First-principles data

cubic ZnS(110) on a monoclinic Bi2Se3O10(100) substrate by r²SCAN+rVV10 => interfacial work of separation 0.346 J/m², d_min (film–substrate) 2.09 Å, interface dipole (ID) -0.329 eV
cubic SrF2(111) on a cubic SrS(100) substrate by r²SCAN+rVV10 => interfacial work of separation 0.456 J/m², d_min (film–substrate) 2.46 Å, interface dipole (ID) -0.317 eV